DFT results

Task: estimate the r²SCAN result for a complex of an interstitial F atom and an interstitial H atom (F_{i}–H_{i}) in monoclinic hafnium dioxide in No. 14 (charge +1, C1 symmetry, atom: the defect's H, with 1 O and 1 Hf as neighbours).
Answer: Einstein wavenumber ν̃_E in the stiffest direction with the remaining atoms held fixed 3461 cm-1, ν̃_E (intermediate-stiffness axis, all other atoms fixed) 868 cm-1 and ν̃_E (softest axis, all other atoms fixed) 806 cm-1

Q: What does transition-state theory on HSE06-D3(BJ)//r2SCAN+rVV10 give for (cyclopentadienyl)tris(dimethylamido)hafnium adsorbed on a full inhibitor layer of butanoic acid (bound by nPrCOOH + OH* → C4H7O2* + H2O; 3.4 per nm²) on amorphous SiO2 with 4.1 OH per 100 Å² of surface (surface cell area 1.45 nm²) (remark: not checked against measurements; one patch of a glass that a learned potential made; the slab has a lower form; with estimated vibrations)?
A: The Arrhenius Ea for molecular desorption at 250 °C is 0.78 eV, the common logarithm of k_des in s⁻¹ for the molecularly adsorbed species leaving intact at 150 °C is 9.8, the common logarithm of k_des in s⁻¹ for the molecularly adsorbed species leaving intact at 250 °C is 11.6 and the common logarithm of k_des in s⁻¹ for the molecularly adsorbed species leaving intact at 350 °C is 12.8.

Task: estimate the GGA-PBEsol result for a (110) MgO/BeO superlattice in the rock-salt structure (period: 2 + 1 cation planes, stress: zero, space group: P21/m) (remark: not checked against measurements).
Answer: lowest zone-center optical phonon frequency of the 24-atom cell without LO-TO splitting 142 cm-1 and highest Γ-point optical phonon frequency (24-atom cell, without LO-TO splitting) 1045 cm-1

Task: estimate the PBE0-D3(BJ)/SMD//B3LYP-D4 with no outer waters result for the aqueous conversion of [Co(OH)3(H2O)3] (octahedral, singlet) to [Co(OH)3(H2O)2] (trigonal bipyramidal, quintet) (balanced by liquid water) (remark: not checked against measurements).
Answer: standard Gibbs energy change at 25 °C -45.0 kJ/mol

Task: estimate the r²SCAN result for an In atom (bonded to 5 O; 2.68 Å from the defect) at interstitial H (charge +1; as a hydroxyl; nearest metals Zn at 2.4 Å, Zn at 2.4 Å, In at 2.7 Å, In at 2.7 Å and In at 2.7 Å) in low-density amorphous InGaZnO4 (5.24 g/cm³) (remark: such values missed their lab check, which had only other elements; a learned potential made the glass).
Answer: C_Q (e²qQ/h) of ¹¹⁵In 405 MHz and asymmetry ηQ of the quadrupole coupling tensor 0.10

Task: estimate the r²SCAN result for the hcp Ru(0001) / 12.3 Si atoms per nm² / hcp Ru(0001) junction (listed from the bottom up, close-packed rows parallel) (remark: this method missed its lab check; an idealized interface; the parted faces rebuild; a lower structure may exist).
Answer: smallest work of separation among the possible fracture planes 4.05 J/m^2

Task: estimate the r2SCAN-D4//PBE0-D3(BJ) result for the gas-phase reaction [La(SH)3]2 → 2 La(SH)3 (remark: not checked against measurements).
Answer: ΔH_diss(298 K) 253.7 kJ/mol

Task: estimate the transition-state theory on rev-vdW-DF2//r2SCAN+rVV10 result for the reaction RuO4 → RuO3* + O* at a full inhibitor layer of N,N-dimethylaniline (bound by PhNMe2 → C8H10N* + ½ H2; 2.2 per nm²) on bare (100) face of TiN (surface cell area 1.78 nm², p = 10 Pa) (remark: not checked against measurements; an unconfirmed saddle; its electronic state is in doubt; with estimated vibrations).
Answer: log10 of the net turnover frequency in s⁻¹ at 150 °C, neglecting competing reactions 4.3, log10 of the net turnover frequency in s⁻¹ at 250 °C, neglecting competing reactions 4.3 and log10 of the net turnover frequency in s⁻¹ at 350 °C, neglecting competing reactions 4.2